Simulation summary

1. Zr3N [R-3c], neutral N-site vacancy, 32-atom simulation cell, N-rich chemical potentials: rev-vdW-DF2 (remark: doubtful: it includes the strain energy of another functional's geometry) defect formation energy 4.18 eV
2. cesium strontium trifluoride (CsSrF3) [P4/mbm], neutral native Cs interstitial, supercell size: 30 atoms, reference: pure elements: vdW-DF2 (remark: doubtful: it includes the strain energy of another functional's geometry) defect formation energy 4.91 eV
3. Ba2AgO6I [R-3], neutral Ag-site vacancy, supercell size: 40 atoms, reference: pure elements: SevenNet-0 (machine-learned potential) defect formation energy 0.09 eV
4. Ba2OsInO6 [Fm-3m], neutral Ba-on-In antisite, 40-atom cell, from the pure elements: HSE06 (remark: not the ground state; doubtful: it includes the strain energy of another functional's geometry) defect formation energy 1.55 eV
5. Sc3Ir2In3 [P-62m], neutral Sc on the Ir site, supercell size: 24 atoms, reference: pure elements: MS-PBEl (remark: doubtful: it includes the strain energy of another functional's geometry) defect formation energy 2.13 eV
6. Pt7Ag [Fm-3m], neutral Ag-on-Pt antisite (next to 12 Pt), 32-atom cell, Pt-rich: PET-OMAD-S (machine-learned potential) defect formation energy 0.44 eV
7. Ti2ZnGa [P4/mmm], neutral Ga on the Zn site, supercell size: 32 atoms, reference: pure elements: PET-MAD-S 1.6 (machine-learned potential) defect formation energy -0.52 eV
8. ordered In0.25Ga0.75P [P-4m2], neutral P on the In site, supercell size: 32 atoms, reference: pure elements: HSE06 defect formation energy 2.81 eV
9. Sc5Ni2Sn [Fmmm], neutral Ni on the Sn site, supercell size: 32 atoms, reference: pure elements: PBEsol defect formation energy 1.28 eV
10. 2H-SnS2 [P-3m1], neutral S-on-Sn antisite, 27-atom cell, Sn-rich: SCAN (remark: doubtful: it includes the strain energy of another functional's geometry) defect formation energy 4.00 eV
11. ScVPd14 [P4/mmm], neutral Sc on the Pd site (site 3 of 5), supercell size: 32 atoms, reference: pure elements: r²SCAN+rVV10 (remark: doubtful: it includes the strain energy of another functional's geometry) defect formation energy -3.16 eV
12. CaLa2Si2 [P4/mbm], neutral Si-site vacancy, supercell size: 30 atoms, reference: pure elements: PBEsol defect formation energy 2.36 eV
13. ordered SnS0.75Se0.25Te [P3m1], neutral Sn-site vacancy (site 1 of 4), supercell size: 36 atoms, reference: pure elements: LDA (remark: doubtful: it includes the strain energy of another functional's geometry) defect formation energy 1.28 eV
14. Cs2Pb2STe2 [C2/m], neutral Cs-site vacancy, supercell size: 28 atoms, reference: pure elements: HSE06 (remark: doubtful: it includes the strain energy of another functional's geometry) defect formation energy 2.34 eV
15. ordered Sr0.25Ca0.75Au [P4/mmm], neutral Ca-site vacancy (site 2 of 3), supercell size: 32 atoms, reference: pure elements: r²SCAN+SOC (remark: doubtful: it includes the strain energy of another functional's geometry) defect formation energy 1.73 eV
16. BaIrGa2 [P6_3/mmc], neutral H interstitial, supercell size: 32 atoms, reference: pure elements: r2SCAN defect formation energy -0.55 eV
17. Ga4Al3P3As4 [R3m], neutral As vacancy (site 3 of 4), 42-atom cell, from the pure elements: AM05 (remark: doubtful: it includes the strain energy of another functional's geometry) defect formation energy 3.65 eV
18. ordered PbS0.125Se0.75Te0.125 [Cmmm], neutral Se-site vacancy (site 2 of 2), supercell size: 32 atoms, reference: pure elements: HSE06 (remark: doubtful: it includes the strain energy of another functional's geometry) defect formation energy 2.50 eV
19. AlBNP [R3m], neutral O interstitial, supercell size: 64 atoms, reference: pure elements: r²SCAN+D3(BJ) defect formation energy -2.21 eV
20. Ca5Bi3 [P6_3/mcm], neutral Ca-site vacancy (3-fold site), 32-atom simulation cell, Ca-rich chemical potentials: r²SCAN+SOC (remark: doubtful: it includes the strain energy of another functional's geometry) defect formation energy 1.33 eV
21. Ca6As3O2 [I4/mmm], neutral As-site vacancy (8-fold site), supercell size: 33 atoms, reference: pure elements: PBEsol defect formation energy 1.12 eV
22. ordered CdSe0.75Te0.25 [P-4m2], neutral Te on the Se site (site 2 of 2), supercell size: 32 atoms, reference: pure elements: r2SCAN defect formation energy 0.47 eV
23. CsNaTlBi [R3m], neutral Na-site vacancy, supercell size: 32 atoms, reference: pure elements: r²SCAN+D4 (remark: doubtful: it includes the strain energy of another functional's geometry) defect formation energy 1.22 eV
24. Ba4GeP [Fddd], neutral Ge-site vacancy, supercell size: 24 atoms, reference: pure elements: SevenNet-l3i5 (machine-learned potential) defect formation energy 1.22 eV
25. La2Pd5Zn2 [P4/mmm], neutral native Zn interstitial, supercell size: 36 atoms, reference: pure elements: r2SCAN defect formation energy 1.05 eV
26. Sr2Rh3AgSb4 [P-4m2], neutral Rh-on-Sb antisite (site 2 of 3), 30-atom cell, from the pure elements: r2SCAN defect formation energy 1.42 eV
27. ScPdSn [P-62c], neutral Pd-site vacancy (10-fold site), supercell size: 36 atoms, reference: pure elements: r2SCAN (remark: doubtful) defect formation energy 2.22 eV
28. La5GaTe8 [I-4], neutral La-site vacancy (site 2 of 2), supercell size: 28 atoms, reference: pure elements: r2SCAN defect formation energy 5.58 eV
29. Pd5AuAl6 [P2/m], neutral Pd-site vacancy (site 2 of 3), supercell size: 24 atoms, reference: pure elements: MS-PBEl (remark: doubtful: it includes the strain energy of another functional's geometry) defect formation energy 2.03 eV
30. HfNbCN [P3m1], neutral Nb-site vacancy (next to 3 C and 3 N), supercell size: 32 atoms, reference: pure elements: BEEF-vdW (remark: doubtful: it includes the strain energy of another functional's geometry) defect formation energy 4.12 eV
31. ordered Mg0.125Zn0.875O [C2/m], neutral native O interstitial, supercell size: 48 atoms, reference: pure elements: LDA (remark: doubtful: it includes the strain energy of another functional's geometry) defect formation energy 1.02 eV
32. FePtPd2Ni4 [Pmmm], neutral Fe on the Ni site (next to 4 Ni, 4 Pd and 4 Pt), supercell size: 32 atoms, reference: pure elements: r2SCAN (remark: doubtful: it includes the strain energy of another functional's geometry) defect formation energy -0.36 eV